First-principles data

stack of amorphous HfO2 and amorphous SiO2 between TiN(001) electrodes with 1.7 more O per nm², interface 2 (with the amorphous SiO2)
functional: DFT-r2SCAN
remark: one small model of the interface
electrode/dielectric interfacial bond density, Ti (electrode) to O (oxide): 6.9 per nm²
⟨d(Ti-O)⟩ for bonds from the electrode to the oxide: 1.93 Å